First-principles data

HSE06 on r²SCAN geometries predicts that an In atom (bonded to 5 O; to 6 O without the defect; 3.99 Å from the defect) at an O vacancy (charge +2; the missing O was bonded to 2 In and 2 Ga; nearest metals In at 2.1 Å, Ga at 2.2 Å, In at 2.2 Å, Ga at 2.5 Å and Ga at 3.7 Å) in amorphous In-Ga-O with In:Ga = 2:1 (remark: such values missed their lab check, which had only other elements; a learned potential made the glass) has a ¹¹⁵In NMR quadrupolar coupling parameter C_Q of 373 MHz.